First-principles data

* adlayer of atomic Cu on Al/Cu-terminated θ-CuAl2(101), in-plane cell area 1.41 nm²: optB88-vdW//rev-vdW-DF2 (remark: not checked against measurements; the surface itself rearranges; may be far too high, as forms that rebuild the surface were set aside) mean formation energy per adsorbate at 8.5 per nm², against Cu(s) -0.03 eV
* layer of P atoms on the Al/Cu-terminated (001) facet of η2-CuAl (lattice axes ordered b < c < a), in-plane cell area 1.23 nm²: RPBE//rev-vdW-DF2 (remark: not checked against measurements; the surface itself rearranges; lies above a mixture of thinner and denser layers in rev-vdW-DF2; may be far too high, as forms that rebuild the surface were set aside) mean formation energy per adsorbate at 12.2 per nm², against PH₃(g) and H₂(g) -0.11 eV
* adlayer of ZrCp on Al-terminated D023-ZrAl3(110), in-plane cell area 2.45 nm²: r2SCAN+rVV10//rev-vdW-DF2 (remark: not checked against measurements) average formation energy per adsorbed species at 0.4 per square nanometre, referred to solid zirconium and the gases CH₄ and H₂ 3.96 eV, average formation energy per adsorbed species at 0.8 per square nanometre, referred to solid zirconium and the gases CH₄ and H₂ 3.94 eV, average formation energy per adsorbed species at 1.6 per square nanometre, referred to solid zirconium and the gases CH₄ and H₂ 3.95 eV, average formation energy per adsorbed species at 2.0 per square nanometre, referred to solid zirconium and the gases CH₄ and H₂ 3.96 eV, average formation energy per adsorbed species at 2.9 per square nanometre, referred to solid zirconium and the gases CH₄ and H₂ 4.09 eV, average formation energy per adsorbed species at 3.3 per square nanometre, referred to solid zirconium and the gases CH₄ and H₂ 4.23 eV
* BH overlayer on Rh(100), in-plane cell area 1.16 nm²: rev-vdW-DF2 mean formation energy per adsorbate at 16.3 per nm², against BH₃(g) and H₂(g) -2.00 eV, mean formation energy per adsorbate at 21.5 per nm², against BH₃(g) and H₂(g) -1.72 eV, mean formation energy per adsorbate at 23.2 per nm², against BH₃(g) and H₂(g) -1.60 eV
* atomic I adlayer on Al/Ru-terminated RuAl(110), in-plane cell area 1.01 nm²: optB88-vdW//rev-vdW-DF2 (remark: not checked against measurements) mean formation energy per adsorbate at 6.9 per nm², against I2(g) -1.79 eV, mean formation energy per adsorbate at 7.9 per nm², against I2(g) -1.64 eV, mean formation energy per adsorbate at 8.9 per nm², against I2(g) -1.33 eV